First-principles data

MnPt3 [I4/mmm] by r²SCAN => largest spin moment within a sphere 4.08 μB [expt.: MnPt3 (Cu3Au type, Pm-3m): ordered moment = 3.6 μB (for Mn, 77 K, neutron diffraction and magnetization)]
ZrIn2 [Pnma] by r²SCAN => colour CIELAB (L*) 76, colour CIELAB (a*) 1, colour CIELAB (b*) -1, colour CIELAB (C*) 2
TiCoPdZn [No. 99] by r²SCAN => mean interband ε2 from 800 to 2500 nm 22
Tl3Cr2PaSe6 [No. 12] by r²SCAN+rVV10 => site moments (Cr) 3.39 μB, site moments (Pa) 0.54 μB
C15H20N2O2 [No. 5] by r²SCAN+rVV10 => electron mass (at 6° from c) 3.6 m_e, electron mass (along b) 30 m_e, electron mass (at 6° from the normal to the bc plane) 32 m_e
Nb14MoIr [No. 123] by r²SCAN => width of hyperbolic range 0.00 eV, mean interband ε2 from 800 to 2500 nm 38
RbMoO2F3 [No. 74] by r²SCAN => quadrupole coupling size (Mo) 3.52 MHz, highest NQR line (Mo) 1.04 MHz, field gradient Vzz (O) 5.94 ×10²¹ V/m², field gradient's asymmetry (O) 0.08, quadrupole coupling size (O) 3.68 MHz, highest NQR line (O) 1.10 MHz
Sc3Hf2Cu3 [Immm] by r²SCAN => formation energy -0.15 eV per atom
RbTlPbF4 [No. 107] by r²SCAN => mean Bader charge (Rb) 0.91 e, mean Bader charge (Tl) 0.78 e, mean Bader charge (Pb) 1.51 e, mean Bader charge (F) -0.80 e
Ni2PtSe6 [No. 12] by r²SCAN+rVV10 => plasma frequency 3.50 eV, rms Fermi velocity 4.58 ×10⁵ m/s, resistivity times mean free path 19.6 ×10⁻¹⁶ Ω m², lowest plasma frequency 3.33 eV, highest plasma frequency 3.67 eV, resistivity times mean free path along best axis 18.6 ×10⁻¹⁶ Ω m²
BaCa2Ga4 [No. 71] by r²SCAN => formation energy -0.52 eV per atom
SrCu2P4 [No. 139] by r²SCAN => mean interband ε2 from 800 to 2500 nm 15
La2Rh3IrP4 [No. 115], iridium-193 Mössbauer spectra by r²SCAN => isomer shift against Ir metal (Ir) -0.88 mm/s
Hf3Zr3GaBi2 [P-62m] by r²SCAN => shear modulus 58.1 GPa, Young's modulus 149 GPa, Poisson ratio 0.28, density 10.7 g/cm³, hydrostatic bulk modulus 111 GPa, universal anisotropy index 0.15
ScNbRu2 [No. 123] by r²SCAN => plasma frequency 4.84 eV, rms Fermi velocity 7.57 ×10⁵ m/s, resistivity times mean free path 16.3 ×10⁻¹⁶ Ω m², lowest plasma frequency 4.68 eV, highest plasma frequency 5.14 eV, resistivity times mean free path along best axis 14.6 ×10⁻¹⁶ Ω m²
C4H10INO [No. 14] by r²SCAN => r2SCAN gap without the coupling 5.00 eV